Computed values

| compound | system | method | work function [eV] |
|---|---|---|---|
| ZnCaBa | (100) slab, ~14 Å thick, indexed on the ordered crystal's axes, outermost Ca replaced by Sr | DFT-PBEsol | 2.7 |